DFT results

We ran DFT-LDA on Co_Ni (next to 1 Ti and 7 Zn) in TiNi3Zn2 (P-3m1) (x_Co = 16.7%) and found that its DOS within ~0.4 eV of EF is 0.696 states/eV per atom. We ran r2SCAN+SOC on neutral N_P in Ga4N2PAs (Cm) (cell size N_atoms = 32) and found that its DOS within ~0.4 eV of EF is 0.072 states/eV per atom. When Ti5Sb3 (P63/mcm) is calculated with HSE, the DOS within ~0.4 eV of EF is 0.464 states/eV per atom, the electron spin polarization in an energy window around EF is 9.07 % and the highest spin moment of any atom is 0.653 μ_B. When Pb_Ag in HfCo4Ag (F-43m) (1/4 substitution) is calculated with vdW-DF-cx, the DOS within ~0.4 eV of EF is 1.296 states/eV per atom, the electron spin polarization in an energy window around EF is -54.29 %, the net spin magnetic moment per cell is 17.54 μ_B and the highest spin moment of any atom is 1.231 μ_B. When Au3Ag6In2 (C2/m) is calculated with HSE12s, the DOS within ~0.4 eV of EF is 0.235 states/eV per atom. When neutral Va_In (site 4 of 5) in In12SnBi3 (P4/mmm) (cell size N_atoms = 32) is calculated with GGA-PBEsol (remark: doubtful), the DOS within ~0.4 eV of EF is 0.447 states/eV per atom. We ran GGA-PBEsol on Sr3CaAg4 (P4/mmm) and found that its DOS within ~0.4 eV of EF is 0.684 states/eV per atom. When CaHfPd6 (P4/mmm) is calculated with HSE, the DOS within ~0.4 eV of EF is 0.271 states/eV per atom. We ran r²SCAN on Al2PSb (R-3m) and found that its DOS within ~0.4 eV of EF is 0.316 states/eV per atom. We ran r2SCAN+D3(BJ)-ATM on neutral Va_Ag (next to 6 Ag and 6 In) in Ag5In4 (P-1) (cell size N_atoms = 36) and found that its DOS within ~0.4 eV of EF is 0.328 states/eV per atom. We ran HSEsol on Ni_Cr in Ta3Nb2CrC6 (P3m1) (1/4 substitution) (remark: doubtful: the cell isn't fully relaxed) and found that its DOS within ~0.4 eV of EF is 0.227 states/eV per atom, its electron spin polarization in an energy window around EF is -7.88 %, its net spin magnetic moment per cell is 9.114 μ_B and its highest spin moment of any atom is 2.394 μ_B. When neutral Va_Ti (site 2 of 3) in Ti5Ga2N3 (R-3m) (cell size N_atoms = 40) is calculated with GGA-PBEsol, the DOS within ~0.4 eV of EF is 0.445 states/eV per atom. We ran GGA-PBEsol on Si_C in Ti3C2As (P6_3/mmc) (1/16 substitution) and found that its DOS within ~0.4 eV of EF is 0.437 states/eV per atom. When SnZnGe2O6 (R3) is calculated with LAK, the DOS within ~0.4 eV of EF is 0.110 states/eV per atom. We ran GAM on TaSi2 (P3_112) and found that its DOS within ~0.4 eV of EF is 0.324 states/eV per atom. We ran GGA-PBEsol on Mg_Ti (8-fold site) in Ti5NiSb3 (P6_3/mcm) (1/20 substitution) and found that its DOS within ~0.4 eV of EF is 0.767 states/eV per atom. We ran HSE03 on neutral Va_As (site 4 of 4) in As8Te3 (C2/m) (cell size N_atoms = 33) (remark: doubtful: the average over energy may be far from the value at the Fermi level itself, and can even change the other way) and found that its DOS within ~0.4 eV of EF is 0.245 states/eV per atom. When Ta2N (P-31m) is calculated with optB88-vdW, the DOS within ~0.4 eV of EF is 0.382 states/eV per atom. When Y substituting for Hf (site 1 of 2) in CaHf3Pd12 (P4/mmm) (1 in 6) is calculated with optPBE-vdW, the DOS within ~0.4 eV of EF is 0.387 states/eV per atom. We ran GGA-PBEsol on Cl_Cu in rhombohedral LaCuO3 (1/8 substitution) and found that its DOS within ~0.4 eV of EF is 0.210 states/eV per atom. When infinite-layer SrCuO2 (P4/mmm) is calculated with r²SCAN, the DOS within ~0.4 eV of EF is 0.185 states/eV per atom, the VRH shear modulus G is 73.30 GPa, the VRH Young's modulus is 183.6 GPa, the elastic constant C11 is 268.5 GPa, the elastic constant C12 is 125.4 GPa and the elastic constant C13 is 48.23 GPa. When a neutral Rh vacancy in Mg4Rh2PtAu (R-3m) (32-atom cell) is calculated with HSEsol, the DOS within ~0.4 eV of EF is 0.235 states/eV per atom. When neutral Y_i in Y2Pd4ZnSi3 (P-4m2) (cell size N_atoms = 30) is calculated with HISS, the DOS within ~0.4 eV of EF is 0.323 states/eV per atom. When Ti_Mo in VMo2CrN4 (P-6m2) (1/8 substitution) is calculated with HSE03, the DOS within ~0.4 eV of EF is 0.360 states/eV per atom.